Simulation summary

At the DFT (PBEsol) level, a substitutional Hf impurity at the Sc site (site 2 of 3) in S5Sc5Se (space group P-1) (1 in 15) shows a substitutional energy of 1.2 eV.
At the MACE-MPA-0 (machine-learned potential) level, a substitutional Ce impurity at the Ca site in cubic CaO3Si perovskite (space group Pm-3m) (1 in 8) shows a substitutional energy of 1.0 eV.
At the DFT (PBEsol) level, a substitutional Ti impurity at the W site in O4SrW (space group C2/c) (1 in 4) (remark: doubtful: two programs disagree under PBEsol) shows a substitutional energy of 3.1 eV.
At the r2SCAN+rVV10 level, Pd substituting for Cu in SrCuAs (space group P63/mmc) (1 in 8) shows a substitutional energy of -0.5 eV.